Calculated properties

Cu (Fm$\bar{3}$m), cleavage along a (111) plane doped with Be at Cu sites, 4.52 Be per nm² or 1 per 4 primitive cells of the plane, neutral cell, cut between atomic planes 2.06 Å apart / PBEsol on rescaled r2SCAN geometries (remark: not checked against measurements) / relaxed work of separation W$_{sep}$ (both surfaces combined) 3.37 J/m^2
Al (Fm$\bar{3}$m), cleavage along a (111) plane doped with Pt at Al sites, 3.63 Pt per nm² or 1 per 4 primitive cells of the plane, neutral cell, cut between atomic planes 2.30 Å apart / r²SCAN (remark: not checked against measurements) / relaxed work of separation W$_{sep}$ (both surfaces combined) 1.874 J/m^2
Ru (P6$_{3}$/mmc), cleavage fracture on (10$\bar{1}$1) planes, cut between atomic planes 1.71 Å apart / PBEsol on rescaled r2SCAN geometries (remark: not checked against measurements) / ideal work of separation to form two surfaces relaxed with (1×1) periodicity 6.73 J/m^2 / ideal work of separation W$_{sep}$ to create two unrelaxed surfaces 6.96 J/m^2 / rigid-block cohesive strength estimated at the separation of maximum traction in r2SCAN 48.4 GPa
FeAl (Pm$\bar{3}$m), cleavage fracture on (100) planes, cut between atomic planes 1.42 Å apart, with Fe outermost on one side and Al on the other / PBEsol on rescaled r2SCAN geometries (remark: not checked against measurements) / ideal work of separation to form two surfaces relaxed with (1×1) periodicity 6.12 J/m^2 / ideal work of separation W$_{sep}$ to create two unrelaxed surfaces 6.38 J/m^2 / rigid-block cohesive strength estimated at the separation of maximum traction in r2SCAN 36.5 GPa